First-principles data

[r2SCAN+rVV10] Au(001) in contact with Ni2B(112) (CuAl2 type): interface separation energy = 2.95 J m-2, work of adhesion (limited to the metal's work of cohesion) = 2.79 J m-2, contact angle = 0 deg, interlayer distance at the interface = 1.54 Å
[r2SCAN+rVV10] 2L-Ca2CuO2Br2 (remark: this method failed a lab check: normal stiffness): interfacial normal stiffness = 36.8 GPa/nm
[r2SCAN with HSE06 band edges] PdSn4/4H-SiC(000-1) Schottky contact (remark: this method failed its lab check): φBn = 2.42 eV, φBp = 0.72 eV
[r2SCAN+rVV10] cubic Lu2O3(110) on a trigonal La2O3(0001) substrate: work of separation per unit area = 1.41 J m-2, smallest cross-interface atomic separation = 2.09 Å, interfacial dipole shift = -0.31 eV